Calculated properties

* gas-phase protolysis ScCp2Cl + HI → ScCpClI + CpH: PW6B95-D3(BJ)//ωB97X-D3(BJ) (remark: the same calculation in ωB97M-V missed its lab check on activation energies; the saddle lies below the separated products) ΔH‡ (298 K, singlet path, vs. separated reactants) 0.1 kJ/mol
* bare InP(110), F atom (bonded to 2 In of the surface; one of 2 alike) of reacted ClF3 (split into Cl (on In and P), 2 × F (on In) and F (on P)), coverage 0.68 per nm²: r²SCAN on r²SCAN+rVV10 geometries (remark: other products may be lower) atoms-in-molecules (AIM) charge on F in the ground state -0.79 e, F Bader charge (core-hole state, incl. hole charge) -0.05 e, extra electrons in the adsorbate's Bader volumes with the core hole relative to the ground state (overestimate of charge transfer) 0.24
* the reaction Ir(CH2CHCH2)(CO)3* → Ir(CH2CHCH)(CO)3* + H* on Ir(211) precovered with 7.7 NH per nm², 1.82 nm² cell: rev-vdW-DF2 (remark: this method missed its lab check on clean surfaces' barriers; an adsorbed state may be short-lived; it may split as it lands; the barrier may be far too high, as the path may not begin at the reactant's lowest pose; the barrier may be far too high, as the top wasn't joined to the reactant; no saddle, as the path falls straight to the products; further bonds break past the saddle) energy of the highest point on the proposed path relative to the adsorbed reactant 1.10 eV
* wurtzite AlN in P63mc, Ca on Al's site next to a vacancy of Al, net spin 2 μB at charge -2 and 1 μB at charge -3, in a metastable form at charge -2: r2SCAN (remark: the pair isn't bound at some charges) mass-weighted structural difference ΔQ = (Σ mi ΔR_i²)^½ between charge states -2 and -3 1.11 amu^½ Å, maximum atomic displacement between charge states -2 and -3 0.09 Å
* V_Si-2H complex near the Si2N2O/Si(001) interface, 3.5 Å into the Si from interface 1: r2SCAN (remark: one site in one model; a broken-symmetry spin state; includes a wider rearrangement of the stack; not checked against measurements) energy released on binding 2 free H atoms at constant charge 0 6.92 eV
* alpha-quartz SiO2, P_Si-V_Si complex, in its lowest form at each charge: HSE06 (remark: depends on the cell's size; the supercell may bias an open shell's anisotropy; not checked against measurements) change in defect formation energy at -1.5% volumetric strain under hydrostatic deformation, charge state +1, Fermi level at the VBM -84 meV, change in defect formation energy at +1.5% volumetric strain under hydrostatic deformation, charge state +1, Fermi level at the VBM 124 meV, change in defect formation energy at -2% biaxial strain in the (001) plane for charge state +1, with the Fermi level at the VBM 29 meV, ΔE_form (-1% strain, uniaxial stress ∥ [100], q = +1, EF at VBM, most stable orientation) -67 meV, ΔE_form (+1% strain, uniaxial stress ∥ [100], q = +1, EF at VBM, most stable orientation) -33 meV
* corundum (Al2O3), C_Al-Ga_Al complex, charge +2, spin 1/2, about C1 symmetry, nucleus: Al with 6 O at 1.86 to 2.02 Å, 2.02 Å from the atom with the most spin: PBEsol on HSE06 geometries (remark: the isotropic part lacks core polarization) isotropic component of the aluminum-27 hyperfine interaction -10.5 MHz, ²⁷Al anisotropic hyperfine constant b (A∥ = a + 2b) 0.52 MHz
* the reaction AlH(CH3)2* → AlH(CH3)* + CH3* on Al-terminated Al3Ti(110) precovered with 17.1 Al per nm², 1.4 nm² cell: rev-vdW-DF2 (remark: this method puts whole depositions too far uphill) energy of reaction with all species adsorbed separately 0.17 eV
* bixbyite In2O3 in Ia-3, Ga on In's site next to Mg on In's site, charge 0, spin 1/2, on the In site with 6 O at a mean 2.18 Å and the In site with 6 O at a mean 2.19 Å, about C1 symmetry, nucleus: In with 5 O at 2.11 to 2.20 Å, 2.57 Å from the atom with the most spin: r²SCAN on HSE06 geometries (remark: a lower, rearranged state exists) e²Qq/h of ¹¹⁵In -131 MHz, site spin magnetisation (Voronoi-cell integration) -0.004 electrons
* ordered Mg0.5Zn0.5O in Pmc21, In_Zn defect, an ordered alloy: HSE06 shortest In–O separation, defect charge +1 2.04 Å, In displacement from the ideal lattice site, charge state +1 0.05 Å
* restructured amorphous Ta2O5 surface bearing OH groups following uptake of 6.3 HCl per nm², 1.27 nm² cell: r²SCAN+rVV10 (remark: a rebuilt layer, which a real surface needn't reach; from a provisional projection; one patch of a glass that a learned potential made; the starting surface has a lower form) mean H-O ICOHP for added hydrogen bonded to 1 O -8.74 eV, ICOBI-derived mean bond order of H–O bonds formed by added H having 1 O in the first coordination shell 0.69
* polar orthorhombic (Pca21) HfO2 with N on 3.12% of the anion sites and H on 3.12% of the anion sites, stress-free, Hf32O60N2H2 cell, uniform polarization reversal through the tetragonal structure: LDA (remark: the same calculation in r2SCAN+rVV10 missed its lab check; real films switch at far lower fields) intrinsic coercive field from the maximum slope of the switching path, forward 17.0 MV/cm, ideal coercive field from the steepest point of the switching energy profile, backward 14.1 MV/cm
* Si(110) surface with each topmost Si atom bonded to one H atom, etch step (*Si)(*SiH)2SiH + F2(g) → (*Si)(*SiH)2SiF + HF(g) (F2 replacing H), 1.25 nm² cell: rev-vdW-DF2//r²SCAN+rVV10 (remark: r2SCAN+rVV10 missed its lab check on barriers; a lower path may exist; for an etchant aimed at that atom, though a free one may go elsewhere; no saddle was found; the molecule's second half may instead land elsewhere or escape) overall activation energy (maximum energy rise from any state to any later state, desorption included) 0.11 eV
* reaction Mo(Cp)* + H* → Mo* + CpH* on Mo/N-terminated β-Mo2N(001): harmonic transition-state theory on r²SCAN+rVV10//rev-vdW-DF2 (remark: the same calculation in rev-vdW-DF2 missed its lab check on barriers; only an estimate, as no saddle converged) log10 of the reverse rate constant in s⁻¹ at 300 °C, per site at unit coverages 7.1
* perovskite modification of KTaO3, (110) film at -2% biaxial strain, space group Cmmm, pseudocubic axes a ≤ b: r²SCAN+rVV10 (remark: this method missed its lab check; functionals disagree on whether it's polar; r2SCAN+rVV10 missed a lab check of how strain shifts anatase's soft mode; the soft mode is very sensitive to the pseudopotentials) frequency of the soft mode polarized along a 51 1/cm, soft phonon frequency for polarization along b 51 1/cm, soft TO mode frequency for E ∥ c 173 1/cm, Δε_soft/ε_ion along a 0.72, proportion of the ionic dielectric response along b arising from the soft phonon 0.72, soft-mode share of the c-axis lattice permittivity 0.47
* self-trapped holes (a peroxide at charge +2) in amorphous InGaZnO4 (cooled at 3 K/ps), on atoms within a few Å of an O site at the top of the valence band, originally bonded to Ga at 1.86 Å, Zn at 2.01 Å, Ga at 2.08 Å, Zn at 2.16 Å: HISS (remark: a learned potential made the glass; not checked against measurements, and a related check on crystals missed; one site in one model) trap depth Ec − Et (0/+2) 1.98 eV, trap level Et − Ev (0/+2) 1.50 eV
* diamond (C), B_C-Sn_C complex, charge 0, spin 1/2, about C3v symmetry: r²SCAN on HSE06 geometries net unpaired spin on all boron atoms combined 0.36 electrons, net unpaired spin on all carbon atoms combined 0.49 electrons, net unpaired spin on all tin atoms combined 0.15 electrons
* monoclinic HfO2, Ti_Hf-O_i complex, charge +1, spin 1/2, about C1 symmetry, nucleus: Ti with 7 O at 1.88 to 2.28 Å, part of the defect, 2.96 Å from the atom with the most spin: HSE06 (remark: transition-metal guests' couplings missed their lab check) ⁴⁷Ti isotropic hyperfine coupling constant 0.57 MHz, ⁴⁷Ti anisotropic hyperfine coupling b (A∥ = a + 2b) 0.09 MHz
* shorted capacitor of wurtzite Al0.67Sc0.33N (0001) on Mo(110) and under Ti-ended TiN(111), 8 cation planes thick, ordered alloy with zigzag chains of the rarer cation, bcc Mo and rock-salt TiN strained to fit the film, abrupt single-domain model: r²SCAN+rVV10 (remark: not checked against measurements) lower principal strain of the bottom electrode to fit the film (positive if tensile) -4.3 %, higher principal strain of the bottom electrode to fit the film (positive if tensile) 3.6 %, lower principal strain of the top electrode to fit the film (positive if tensile) -5.6 %, higher principal strain of the top electrode to fit the film (positive if tensile) -5.1 %
* Ni(111) slab with an adatom, added Ni atom (originally bonded to 3 Ni) carrying 1 CH3COO, 1.30 nm² cell: r²SCAN+rVV10 Bader charge of the Ni atom 0.41 e, total net charge on the ligands (Bader) -0.65 e, outward displacement Δz of the nickel atom 0.01 Å, smallest bond length linking the nickel atom to the surface 2.27 Å, no. of Ni-surface bonds left 3
* Ti in place of Si at the coincidence heterointerface of tetragonal MoSi2(110) and Si-terminated zinc-blende (3C) SiC(111), substituting for Si 0.8 Å from the interface plane, one solute atom per 0.71 nm², matched at 4:9 surface cells, rotated by 0.1°, SiC strained by -2% and -2.3%: r2SCAN (remark: not checked against measurements; an idealized interface, with no sites tried inside the SiC) impurity segregation energy with respect to a substitutional lattice site in bulk MoSi2 (negative if bound) -1.43 eV
* an extra Y atom in amorphous NbN, relaxed from the largest voids, mean over sites: RPBE on r²SCAN geometries (remark: not checked against measurements; a learned potential made the glass; the glass settled further at some sites) solution energy relative to bulk Y -0.88 eV
* ZnO, Pt_Zn defect, net spin 0 μB at charge 0 and 1 μB at charge -1, in a metastable form at charge 0: r2SCAN (remark: one charge would lose its carrier to a band) mass-weighted structural difference ΔQ = (Σ mi ΔR_i²)^½ between charge states 0 and -1 3.18 amu^½ Å, maximum atomic displacement between charge states 0 and -1 0.21 Å
* slab model of the tetragonal Hf0.5Zr0.5O2 (101) surface (P42/nmc, free-standing, 6 cation layers), indexed on a 3.6 × 3.6 × 5.2 Å cell, Hf and Zr in alternate planes, with 2 H2O taken up on each face, doped with 1 Sr for Hf and 1 O vacancy per 45 Å² cell, dopants in the middle layers: PBEsol on r²SCAN+rVV10 geometries (remark: not checked against measurements; sensitive to the arrangement of H; its sign can depend on which middle layer the dopants took) vacuum-level step of the doped film minus that of the undoped film (each as the originally higher-level face minus the other) -0.06 eV
* GaAs, Be_Ga-O_As complex, charge -1, spin 1/2, about Cs symmetry, nucleus: O with 1 Be at 1.62 Å and 2 Ga at 2.02 Å, part of the defect, 3.08 Å from the atom with the most spin: HSE06 (remark: this charge is never the stable one) ¹⁷O A-tensor eigenvalue of smallest magnitude -97.8 MHz, ¹⁷O A-tensor eigenvalue of intermediate magnitude -98.1 MHz, largest-magnitude principal value of the ¹⁷O hyperfine tensor -121 MHz, core correction A1c to the ¹⁷O Fermi-contact hyperfine coupling 3.81 MHz
* zero-bias junction of w-Ga0.67Sc0.33N(0001) with Si-terminated CoSi2(111) on both sides, 8 cation planes thick, ordered alloy with zigzag chains of the rarer cation, fluorite-type CoSi2 strained to fit the film, abrupt single-domain model, planes counted from the interface that the polarization points away from: r²SCAN+rVV10 (remark: not checked against measurements) cation ⟨q_Bader⟩ in cation layer 7 1.69 e, cation ⟨q_Bader⟩ in cation layer 8 1.48 e
* reaction Ru(PF3)* → Ru* + PF3* on Ru(0001) precovered with 5.9 CO per nm², 1.02 nm² cell: harmonic transition-state theory on rev-vdW-DF2 (remark: this method missed its lab check on clean surfaces' barriers; a bond is so stretched that an adsorbate may be little more than its pieces; a ligand is bound by another atom than usual) decadic logarithm of the forward rate coefficient in s⁻¹ at 200 °C 8.9, decadic logarithm of the forward rate coefficient in s⁻¹ at 300 °C 9.5, decadic logarithm of the forward rate coefficient in s⁻¹ at 400 °C 9.9
* P42/nmc tetragonal Hf0.5Zr0.5O2:(Y,F), Y on 12.5% of cation sites, F on 6.25% of anion sites, stress-free, one quasi-random Hf14Zr14Y4O60F4 cell: PBEsol (remark: the same calculation in r2SCAN+rVV10 missed its lab check; the tetragonal cell has distorted in this method) E − E_Pca2_1 23.9 meV per formula unit
* H elimination from adsorbed SiH3Cl to adsorbed SiH2Cl on Si-terminated PtSi(011) (lattice axes b < a < c) carrying 6.3 Cl/nm², 1.58 nm² cell: rev-vdW-DF2 (remark: this method missed its lab check on clean surfaces' barriers; the clean surface was searched harder than the layer; it binds differently on the clean surface) coverage-induced shift of the transition-state energy from its clean-surface value, both relative to the gas phase 0.43 eV
* β-Si3N4(0001) slab covered with 6.0 Cl/nm² and 6.0 NH/nm², etch step (*N)2(*NH)SiCl + HCl(g) → (*N)(*NH)SiCl2 + *NH (HCl breaking the Si-N back bond (to *N)), 1.50 nm² cell: rev-vdW-DF2//r²SCAN+rVV10 (remark: not checked against measurements; the product is barely a minimum) energy of reaction (infinitely separated reactants to product) 2.41 eV
* gaseous Mg(NMe2)(OH), name: (dimethylamido)(hydroxo)magnesium: G0W0@ωB97X-D3(BJ)//ωB97X-D3(BJ) (remark: not checked against measurements) ionisation energy of occupied level 8, counted from the highest, degenerate levels grouped 15.6 eV, ionisation energy of occupied level 9, counted from the highest, degenerate levels grouped 16.1 eV, ionisation energy of occupied level 10, counted from the highest, degenerate levels grouped 19.6 eV, ionisation energy of occupied level 11, counted from the highest, degenerate levels grouped 22.5 eV, ionisation energy of occupied level 12, counted from the highest, degenerate levels grouped 26.7 eV, ionisation energy of occupied level 13, counted from the highest, degenerate levels grouped 29.2 eV
* a single B adatom on Ag(100): PBEsol (remark: not checked against measurements) Eb of the adatom relative to the free atom (negative = bound) -4.854 eV